First-principles data

Formula	Space group	Theory	Remark	Total magnetic moment per atom [μ_B/atom]
BaSiP2	C2/c, monoclinic	r²SCAN+rVV10	-	0.00
Hf24Si7CO64	P-42m, tetragonal	r²SCAN	-	0.00
TiBiH	P4/nmm	r²SCAN+D4	the magnetic order is undecided	0.04
MgSn2As2	R-3m, rhombohedral	r²SCAN+rVV10	-	0.00
Fe2Nb5VSe20	Pm, monoclinic	r²SCAN+rVV10	the magnetic order is undecided	0.00
ordered NiSn0.9375Ge0.0625O3	R3, rhombohedral	HSE	the magnetic order is undecided	0.00
HfNbSb	I4/mmm	r²SCAN	-	0.00
GeV4Te8	F-43m, cubic	r²SCAN	-	0.58
Ti4NbGe3	I4/mcm, tetragonal	r²SCAN	-	0.00
SmNiSi3	Cmmm, orthorhombic	r²SCAN	4f moments left out	0.00
InGa31O48	P1	r²SCANh	-	0.00
Nb7P4	C2/m	r²SCAN	-	0.00
Mn3Fe	Immm, orthorhombic	r²SCAN	the magnetic order is undecided	0.00
BaGd2MgO5	P4/mbm	r²SCAN	-	0.00
Gd2Ru3Al	P63/mmc, hexagonal	r²SCAN	-	2.04
Sr14Sn3As12	R3, rhombohedral	r²SCAN	-	0.00
CeMnSn	C2/m, monoclinic	r²SCAN	-	0.00
Cu24P8TeSe16S15	P1	r²SCANh	-	0.00
ScNi3Si2	C2/m, monoclinic	r²SCAN	the magnetic order is undecided	0.04
platinum cobaltate	R-3m, rhombohedral	r²SCAN	-	0.00
PrZnSbO	P4/nmm	HSE	4f moments left out	0.00
La2Pd3Ga2	Cmcm, orthorhombic	r²SCAN	-	0.00
PtCr2O8	P-3	r²SCAN+rVV10	-	0.00
MgNi2Sb	Fm-3m, cubic	GGA-PBEsol	-	0.00